Calculated properties

Calculations on a Pb₃SSe₂(11-20) slab [P-3m1, trigonal] (4.3 Å thick film) with r²SCAN (remark: doubtful: it includes the strain energy of another functional's geometry) yield a surface energy σ of 0.24 J m⁻². With LDA, we obtain for the (11-20) surface of YSc2AlN4 [R3m] (4.8 Å film) (remark: doubtful: it includes the strain energy of another functional's geometry) a surface energy σ of 2.62 J m⁻². With PBE, we obtain for an ordered Ta₀.₅Nb₀.₅P(010) slab [Cm, monoclinic] (8.3 Å thick film) a surface energy σ of 2.72 J m⁻². Calculations on a hexagonal Li₃P(11-20) slab [P6₃/mmc, hexagonal] (4.2 Å thick film) with SevenNet-l3i5+D3(BJ) (machine-learned potential) yield a surface energy σ of 1.03 J m⁻². Calculations on a ZnSnAsP(010) slab [Cc, monoclinic] (4.1 Å thick film) with WC (remark: doubtful: it includes the strain energy of another functional's geometry) yield a surface energy σ of 0.64 J m⁻². Calculations on an ordered Cd₀.₅Zn₀.₅S(11-20) slab [P3m1, trigonal] (3.9 Å thick film) with PET-OMat-S (machine-learned potential) yield a surface energy σ of 0.25 J m⁻². With PBEsol, we obtain for an ordered Mg₀.₅Zn₀.₅O(11-20) slab [R3m, rhombohedral] (6.5 Å thick film) (remark: doubtful: it includes the strain energy of another functional's geometry) a surface energy σ of 1.38 J m⁻². Calculations on a TaNbC(11-20) slab [P3m1, trigonal] (7.8 Å thick film) with PET-OMat-S (machine-learned potential) yield a surface energy σ of 3.08 J m⁻². With WC, we obtain for a Cu₆Zn(11-20) slab [R-3m, rhombohedral] (5.1 Å thick film) (remark: doubtful: it includes the strain energy of another functional's geometry) a surface energy σ of 2.16 J m⁻². Calculations on a ZrTiN(100) slab [Pmn2₁, orthorhombic] (7.9 Å thick film) with PBEsol (remark: doubtful: it includes the strain energy of another functional's geometry) yield a surface energy σ of 2.62 J m⁻². Calculations on a CoNiGe₂(010) slab [Pmn2₁, orthorhombic] (10.5 Å thick film) with PBEsol yield a surface energy σ of 2.44 J m⁻². Calculations on the (10-10) surface of NiAs-type MoN [P63/mmc] (5.0 Å film) with PBE (remark: doubtful: it includes the strain energy of another functional's geometry) yield a surface energy σ of 0.73 J m⁻². With PBE, we obtain for an ε-Ti₂N(100) slab (5.0 Å thick film) a surface energy σ of 2.63 J m⁻². With LDA, we obtain for a MoIr(11-20) slab [P-6m2, hexagonal] (6.8 Å thick film) a surface energy σ of 3.58 J m⁻². With PBEsol+D3(BJ), we obtain for a wurtzite CdTe(10-10) slab [P6₃mc, hexagonal] (8.1 Å thick film) (remark: doubtful: it includes the strain energy of another functional's geometry) a surface energy σ of 0.41 J m⁻². With MACE-MPA-0 (machine-learned potential), we obtain for the (001) surface of monoclinic CoSb2 [P21/c] (5.8 Å film) a surface energy σ of 0.77 J m⁻². With PBE, we obtain for a PtNiGe(100) slab [Pmmn, orthorhombic] (5.6 Å thick film) (remark: doubtful: it includes the strain energy of another functional's geometry) a surface energy σ of 1.17 J m⁻². Calculations on a WC-type NbN(11-20) slab (5.9 Å thick film) with PBEsol yield a surface energy σ of 3.17 J m⁻². With vdW-DF2, we obtain for a TaMoC₂(100) slab [Imm2, orthorhombic] (5.9 Å thick film) (remark: doubtful: it includes the strain energy of another functional's geometry) a surface energy σ of 2.58 J m⁻². Calculations on an ordered Hf₀.₇₅Zr₀.₂₅N(100) slab [Imm2, orthorhombic] (4.7 Å thick film) with PBE yield a surface energy σ of 2.46 J m⁻². Calculations on the (100) surface of YRh2Si2 [I4/mmm] (4.0 Å film) with PBEsol yield a surface energy σ of 2.13 J m⁻². Measurements on Al (fcc, Fm-3m) find a mean surface energy of 1.1 J/m². With PET-MAD-S 1.6 (machine-learned potential), we obtain for the (10-10) surface of hcp Al [P63/mmc] (12.3 Å film) a surface energy σ of 0.96 J m⁻². Calculations on an In₂GaAs₃(11-20) slab [P3m1, trigonal] (4.2 Å thick film) with PET-MAD-S 1.6 (machine-learned potential) yield a surface energy σ of 0.47 J m⁻². With PET-OMat-S (machine-learned potential), we obtain for an ordered PbS₀.₅Se₀.₅(100) slab [P4/nmm, tetragonal] (6.4 Å thick film) a surface energy σ of 0.42 J m⁻².